Simulation summary

r²SCAN gives La₂ScSi₂ (space group P4/mbm) (remark: the magnetic order is undecided) a magnetization M of 0.09 Bohr magnetons per atom. r²SCAN gives β-lithium beryllium silicate a modulus of elasticity in shear of 79 GPa and a Young's modulus of 193 GPa. r²SCAN gives the (100) surface of SrAuCd (space group Pnma) a surface energy of 0.77 J m⁻². r²SCAN gives Y₄AlN₃ (space group P6₃/mmc) a mean atomic volume of 17.5 Å³/atom. r²SCAN predicts that Ta₂MoOs(211) surface (space group Fm3̄m) has a surface energy of 3.41 J m⁻². the study of a defect (r2SCAN, against HSE06's band edges) gives an interstitial Be atom (Beᵢ) in YAl₂N₃ (space group Cmc2₁) a defect formation energy E_f (E_F at midgap, most favorable chemical potentials) of 0.64 eV and a midgap interstitial formation energy E_form relative to the elemental phase of 0.51 eV. r²SCAN gives TaNbC₂ (space group P6₃/mmc) a magnetization M of 0.00 Bohr magnetons per atom. r2SCAN+rVV10 predicts that CaMgSb (space group P4/nmm) (remark: the magnetic order is undecided) has a largest atomic magnetic moment of 0.20 μ_B, a μ_0M_s of 0.13 T and a magnitude of the spin polarisation P at the Fermi energy of 27 %. r2SCAN+U+rVV10 gives MnMoSeO₆ (space group P2₁2₁2) a mean atomic volume of 12.7 Å³/atom. r²SCAN gives Hf₂Ni₂₁B₆ (space group Fm3̄m) a mean atomic volume of 9.9 Å³/atom. r²SCAN predicts that Hf₃ZrN₂ (space group Pm) has a density ρ of 11.69 g/cc, a decomposition energy (negative if stable) of 5 meV atom⁻¹, a cohesive energy (E_coh) of 7.13 eV/atom and a density of states at the Fermi level of 0.40 per eV per atom. r²SCAN gives Mn3Pd7 (space group C2/m) a formation enthalpy of -0.41 eV/atom. r2SCAN+rVV10 predicts that BaSrGdNbO₆ (space group P2₁) has a formation enthalpy of -3.40 eV/atom. HSE06 gives yttrium titanium oxysulfide (space group I4/mmm) a theoretical band gap of 1.98 eV. Experimentally, it has a band gap of 1.9 eV. r2SCAN+rVV10 predicts that Y₃AlO₆ (space group R3̄) has a modulus of elasticity in shear of 70 GPa and a Young's modulus of 184 GPa. r²SCAN predicts that ScRh₁₆Pt₇(101̄) surface (space group Cm) has a surface energy of 2.41 J m⁻².